zinc metasilicate (ZnSiO3) in R32, no. 155 by rigid-ion Morse (force field) → elastic constant C44 44.15 GPa, Poisson's ratio (Hill average) 0.349, longitudinal speed of sound in a polycrystal 7.781 km/s, transverse speed of sound in a polycrystal 3.745 km/s, elastic Debye temperature 603.6 K
GeSi3 in P2/m, -0.8% biaxial strain in the (100) plane by GFN1-xTB (tight binding) → energy relative to the unstrained cell 1.557 meV/atom, mean in-plane stress, positive in tension -1.386 GPa
K2GeBr6 in P4/mnc, no. 128 by PET-MAD-S 1.6 (machine-learned potential) → energy of formation -1.35 eV per atom
bcc columbium by PBE → density 8.530 g/cm³, mean distance to the nearest neighbour 2.864 Å, lattice constant a 3.307 Å, mean distance from the Nb site to its 8 nearest neighbours 2.864 Å [experiment: density = 8.57 g/cm³ (at STP), a = 3.3 Å (293 K, X-ray diffraction)]
Ni2PdIn3 in Cmmm, no. 65, +2% biaxial strain in the (001) plane by WC → volume 18.6 Å³ per atom
MgCdZn8Se10 in P3m1, +1.5% biaxial strain in the (10-10) plane by PET-OMAD-S (machine-learned potential) → volume 23.7 Å³ per atom
ordered ZnS0.75Se0.25 in P3m1, no. 156, +2% biaxial strain in the (0001) plane by PBE0@PBE → calculated band gap 3.17 eV
TaW2Mo in C2/m, C2/m order with 67% unlike pairs by r2SCAN → energy relative to the C2/m order with 44% unlike pairs -9.855 meV/atom
D019 yttrium trialuminide in P6_3/mmc, no. 194, -3.6% biaxial strain in the (0001) plane, other dimensions held by LDA → density of states within about 0.2 eV of the Fermi level 0.432 states/eV per atom, mean in-plane stress, positive in tension -7.250 GPa
CoAuZn2 in P4/mmm, no. 123 by LDA (VWN) → net moment 0.00 μB per atom
Pb2Ge3C5 in C2, no. 5, on the lattice of Pb2Si3C5 by LAK → mean electron mass 0.20 electron masses
SrPd2Ge2 in I4/mmm, on the lattice of SrNi2Ge2 by PW91 → density of states within about 0.2 eV of the Fermi level 0.585 states/eV per atom